| Formula | Space group | Theory | Shear modulus of elasticity [GPa] | Modulus of elasticity [GPa] | Poisson's coefficient ν | Calculated density [g/cc] | Bulk modulus [GPa] | A^U | measured |
|---|---|---|---|---|---|---|---|---|---|
| CeAg3F7 | Cm | r²SCAN | 9.2 | 25.9 | 0.40 | 5.56 | 37.6 | 3.3 | - |
| Rb2PtS2 | Immm | r²SCAN+rVV10 | 21.7 | 55.3 | 0.28 | 5.54 | 39.0 | 1.4 | - |
| Cu3GeSeS3 | Cm | r²SCAN | 31.7 | 84.4 | 0.33 | 4.87 | 82.8 | 0.93 | - |
| C10H10BrClN2OS | P-1 | r²SCAN+rVV10 | 4.6 | 12.5 | 0.34 | 1.84 | 12.7 | 4.1 | - |
| BaPdO2 | Cmcm | r²SCAN | 26.9 | 72.5 | 0.35 | 6.02 | 72.3 | 1.2 | - |
| NaZrS2 | R-3m | r²SCAN | 41.5 | 103 | 0.24 | 3.74 | 64.3 | 0.65 | - |
| Ti2IrS6 | C2/m | r²SCAN+rVV10 | 22.7 | 57.9 | 0.27 | 4.66 | 35.2 | 5.0 | - |
| Sr3As2 | Pnma | r²SCAN+rVV10 | 24.2 | 60.3 | 0.24 | 4.32 | 38.9 | 0.09 | - |
| rock-salt InN | - | r²SCAN | 110 | 275 | 0.25 | 8.48 | 186 | 0.33 | bulk modulus = 170 GPa (rocksalt); InN (wurtzite, P63mc): density = 6.78 g/cm³ |
| Mn3CoP4 | Pm | r²SCAN | 119 | 270 | 0.14 | 5.97 | 121 | 0.25 | - |
| Ca2NiPtO6 | P21/c | r²SCAN+U | 55.7 | 148 | 0.33 | 6.30 | 142 | 0.26 | - |
| CaV2O(PO4)2 | Pnma | r²SCAN+U | 51.7 | 132 | 0.28 | 3.44 | 90.2 | 1.1 | - |